Computed values

the gas-phase dissociative ionization e⁻ + SiF3(dmae) → SiF3 + dmae⁺ (rearranged) + 2 e⁻ (dmae: 2-dimethylaminoethoxo) was studied in B2GP-PLYP-D3(BJ)//ωB97X-D3(BJ) (remark: not checked against measurements), where its 0 K thermochemical threshold energy equals 10.35 eV. CoO(CH2CHCH2)* → CoO* + CH2CHCH2* on Co(0001) was studied in harmonic transition-state theory on RPBE//rev-vdW-DF2, where its log10 kf(200 °C) in s⁻¹ equals 3.3, its log10 kf(300 °C) in s⁻¹ equals 5.0, its log10 kf(400 °C) in s⁻¹ equals 6.2 and its log10 of the reverse reaction rate per site in s⁻¹ at unit coverages and 300 °C equals 8.3. Within LDA on rescaled PBEsol geometries, the surface step with line direction [1-10] on the (110) plane of AlRu [Pm-3m, no. 221] (unreconstructed, one layer high) (remark: not checked against measurements; not converged with the slab's thickness or the k-mesh; not resolved from the numerical error) is found to have a step-step repulsion strength A (energy per length A/w² at step spacing w) of 336 meV Å. A full inhibitor layer of thiophene (bound by thiophene → C4H4S*) on bare Mo(110) surface (1.54 nm² cell, 2.6 molecules per nm²) was studied in r2SCAN+rVV10 (remark: a denser layer of further products may form), where its mean C–Mo bond distance between adsorbate and surface equals 2.32 Å, its mean S–Mo bond distance between adsorbate and surface equals 2.46 Å, its mean Q_Bader of a molecule's largest adsorbed fragment equals -1.70 e and its μ_cell(inhibited) − μ_cell(uninhibited), positive for the positive end outward equals 0.81 e Å. a perovskite cell of 4 SrTiO3 units with co-substitution of 1 Sr by La and 1 Ti by Al (lowest arrangement found, (001) film at +2% biaxial strain, space group P1, pseudocubic axes a ≤ b) was studied in DFT (LDA) (remark: not checked against measurements; functionals disagree on how polar it is; for one orientation of the dopants; its symmetry isn't settled; omits the quantum motion that keeps real SrTiO3 non-polar; includes local shifts around the defects), where its avg. Ti polar shift ∥ a equals 0.030 Å, its site-averaged Ti polar displacement δb equals 0.013 Å and its c component of the average Ti polar displacement equals 0.007 Å. Within PBE0-D3(BJ) on r2SCAN+rVV10 geometries, one Kr atom in densified non-crystalline SiO2 (at one cell's lowest site, centred 2.73 Å from the nearest atom of the undisturbed glass, closest contact Kr to O 2.93 Å) (remark: not checked against measurements; the glass is a bond-switching model) is found to have a binding energy of the dissolved species in the host (free gas as zero, negative if bound) of 0.29 eV. the reaction Ni(cyclo[C(CHCH3)CHCHCHCH])* → Ni* + cyclo[C(CHCH3)CHCHCHCH]* on Si-terminated NiSi2(111) was studied in harmonic transition-state theory on rev-vdW-DF2 (remark: this method missed its lab check on barriers; a bond is so stretched that an adsorbate may be little more than its pieces), where its log10 kf(200 °C) in s⁻¹ equals 11.7, its log10 kf(300 °C) in s⁻¹ equals 11.8 and its log10 kf(400 °C) in s⁻¹ equals 11.9. Within r2SCAN+rVV10, Cr adatom on free-standing O-doped 1H-WS2 monolayer (one upper-face S replaced by O) (remark: this method missed its lab check; the path crosses beside the opening) is found to have an energy of the transition state for crossing the sheet, with the free atom as zero of 2.49 eV, a transition-state energy of through-layer migration, bulk chromium as reference of 6.24 eV and an ETS for penetration vs. adatom on the pristine sheet of 3.53 eV. Within RPBE//r2SCAN+rVV10, the ligand transfer F* + SiCl4 → Cl* + SiFCl3, which hands Cl to a top Sn atom (originally bonded to 6 F) on (001) SnF4 surface (1.65 nm² cell) (remark: r2SCAN+rVV10 missed its lab check on barriers) is found to have an activation energy Ea, referenced to the adsorbed state of 1.32 eV, a TS energy relative to separated reactants of 1.74 eV, a barrier for the reverse step, starting from the adsorbed products of 2.12 eV and an Ea,overall (largest rise from any state to a later one, incl. desorption) of 1.74 eV. the gas-phase ion-pair formation e⁻ + MoO2Cl2(NHMe2) → MoO2Cl(NHMe2)⁺ + Cl⁻ + e⁻ was studied in PBE0-D3(BJ)//ωB97X-D3(BJ) (remark: not checked against measurements), where its 0 K thermochemical threshold energy equals 6.97 eV. AsBr2⁻(g) → AsBr⁻(g) + Br(g) was studied in ωB97M-V//ωB97X-D3(BJ) (remark: not checked against measurements; a ground state's spin is unsure), where its energy change on dissociation at 0 K equals 3.02 eV. The reaction Ru(chd)(CO)3 → C9H7O3Ru* + H* (by C-H scission; Ru(chd)(CO)3 = tricarbonyl(1,3-cyclohexadiene)ruthenium) at a full inhibitor layer of pyridine (bound by pyridine → pyridine*; 2.5 per nm²) on bare Ru(0001) (1.57 nm² cell) was studied in r2SCAN+rVV10 (remark: the inhibitors move aside, over an unknown barrier), where its Bader charge on the reacting Ru atom in the transition state equals 0.03 e, its Bader charge on the reacting C atom in the transition state equals -0.02 e and its Bader charge on the reacting H atom in the transition state equals -0.18 e. P substituting for Ti at the (131) twin boundary in C54 TiSi2 (1.37 solute atoms per nm², with a the shortest axis and c the longest) was studied in LAK + Landauer transport (remark: the same calculation in r2SCAN missed its lab check on pure metals' clean boundaries; may not be converged), where its solute-induced increase in specific grain boundary resistance equals -0.21 fΩ m², its AR equals 1.70 fΩ m², its mean probability of electron backscattering at the interface equals 51.6 % and its Landauer–Büttiker conductance per unit area equals 0.3040 ×10¹⁵ S/m². the gas-phase reaction WF6 + Si(OH)(OSiH3)3 → W(OSi(OSiH3)3)F5 + HF (second reactant: a molecular model of a lone silanol; surface modeled: silica) was studied in ωB97X-D3(BJ), where its ΔS_rxn at 298 K and 1 bar equals -36.1 J/(mol K) and its ZPE contribution to the enthalpy of reaction equals -4.5 kJ mol⁻¹. Within DFT-PBEsol, zinc blende GaN co-doped with 12.5% Zn and 12.5% Ti on the cation sites (stress-free, one quasi-random Ga36Zn6Ti6N48 cell) (remark: not checked against measurements) is found to have an a of 4.517 Å. Within DFT-r2SCAN, polar orthorhombic (Pca21) ZrO2 with N on 1.56% of the anion sites and F on 1.56% of the anion sites (stress-free, Zr32O62NF cell) is found to have a mean static dielectric constant at fixed strain of 25.5, a static dielectric constant along the long a axis at fixed strain of 21.8, a clamped static relative permittivity along b of 27.3 and a static relative permittivity εr along the polar c-axis at constant strain of 27.5. Er-doped, O-deficient tetragonal HfO2 (P42/nmc) with Er on 12.5% of cation sites and compensating vacancies on 3.12% of O sites (stress-free, one quasi-random Hf28Er4O62 cell) was studied in DFT-r2SCAN (remark: the same calculation in r2SCAN+rVV10 missed its lab check; the tetragonal cell is distorted, and is tetragonal only on average), where its total energy relative to the ferroelectric orthorhombic phase (Pca21) equals -0.8 meV per formula unit. Within PBE0-D3(BJ)//ωB97X-D3(BJ), the ZrBr3 + Br channel of gas-phase ZrBr4 dissociation (remark: not checked against measurements) is found to have a bond dissociation energy (BDE) at 0 K of 4.20 eV. Within r2SCAN+rVV10, intralayer S_i in freestanding 1L-MoS2 (2H, biaxial strain ε = +4%) (remark: the same atoms are lower as another defect; such values missed their lab check) is found to have a donor level (+1/0) above Ev of -0.04 eV, a donor level (+1/0) below Ec of 0.92 eV and a (+1/0) transition level referenced to vacuum of -5.94 eV. Within PBEsol + Landauer transport, the interface of hexagonal close-packed osmium (0001) with face-centered cubic rhodium (111) (listed from the bottom up, strained by up to 0.9%, close-packed rows parallel) (remark: the same calculation in r2SCAN missed its lab check; an idealized interface) is found to have an AR of 0.440 fΩ m², a 1 − T̄ for electrons incident from the lower Os (T̄ = mean transmission probability) of 31.7 %, a mean electron reflection probability for incidence from the upper Rh of 54.7 % and a Landauer–Büttiker conductance per unit area of 0.9822 ×10¹⁵ S/m². Within DFT-r2SCAN, Si at the Zn position next to Cu at the Zn position in ZnO (charge +1, atom: Zn with 4 O at 1.98 to 2.00 Å and 1 Cu at 2.70 Å, 2.7 Å from the defect) is found to have a QTAIM atomic charge of Zn in the ground state of 1.26 e and a change in Zn Bader charge relative to the perfect crystal of -0.01 e. An ordered alloy formed by replacing 1 out of every 16 Si atoms with Zn in Si [Fd-3m, no. 227] (neutral Si15Zn cell of symmetry F-43m, in shear on (111) along [11-2], other stresses relaxed) was studied in HSE06 on r2SCAN geometries (remark: on a coarse k-mesh that may miss the band edges), where its energy gap Eg at the strain where the r2SCAN stress is largest (top of the filled states to bottom of the empty states, vanishing if the solute adds free electrons or holes) equals 0.00 eV. Within HSE06-D3(BJ)//r2SCAN+rVV10, the reaction O-H* + Hf(NMe2)4 → O-Hf(NMe2)3* + HNMe2 (Hf(NMe2)4 = tetrakis(dimethylamido)hafnium) at a full inhibitor layer of aniline (bound by aniline + OH* → C6H6N* + H2O; 2.7 per nm²), less one molecule per cell, on a-TiO2 with a surface OH coverage of 4.1 per nm² (1.46 nm² cell) (remark: not checked against measurements; one patch of a glass that a learned potential made) is found to have a final-state energy with products adsorbed, relative to reactants at infinite separation of -3.31 eV. Mo in an interstitial position in CoSi2 [Fm-3m, no. 225] was studied in PBEsol on r2SCAN geometries (remark: not checked against measurements), where its E_sol(Mo) vs. bulk Mo equals 0.17 eV.